Calculated properties

amorphous Ga2O3, O atom (bonded to 3 Ga; 1.69 Å from the defect) at interstitial H (charge +1; as a hydroxyl; nearest metals Ga at 2.4 Å, Ga at 2.5 Å, Ga at 2.6 Å, Ga at 2.7 Å and Ga at 3.2 Å) by r²SCAN (remark: not checked against measurements; a learned potential made the glass; without the cell's charged background, about 0.2 eV higher per unit of positive charge; with the core hole its sign may differ) → O 1s BE shift (initial state only) vs. mean O BE of the defect-free film 0.37 eV, defect-induced initial-state shift in the O 1s binding energy of the same atom 0.56 eV
M-phase (P21/c) ZrO2 (001) film with 6 layers of metal ions and vacuum on both sides, double-sided H2O adsorption, 4 per side per 27 Å² cell by r2SCAN on r2SCAN+rVV10 geometries (remark: not checked against measurements; some molecules are loosely bound and turn easily; sensitive to the arrangement of H) → absolute value of the vacuum-level discontinuity across the film 0.01 eV
sapphire (Al2O3), Si_Al-V_Al pair, charge +1, spin 3/2, about C3 symmetry, nucleus: O with 3 Al at 1.87 to 1.94 Å, with the most spin, mean of 3 alike by DD-PBE0 on HSE06 geometries (remark: the ground state is unsure) → ¹⁷O hyperfine coupling (Axx + Ayy + Azz)/3 -17.9 MHz, anisotropic part b of the ¹⁷O hyperfine interaction (A∥ = a_iso + 2b) -42.2 MHz, electric quadrupole interaction constant eQV_zz/h of O-17 -13.8 MHz, ∫(ρ↑ − ρ↓) dV over the atom's Voronoi cell 0.818 electrons
Sn on Hf's site in free-standing monolayer 1T-HfSe2 by HSE (remark: a lower bound, as the guest's own compounds aren't counted; not checked against measurements) → Hf-rich formation energy for charge state q = 0, with tin supplied from α-Sn 3.88 eV, Se-rich formation energy for charge state q = 0, with tin supplied from α-Sn -0.77 eV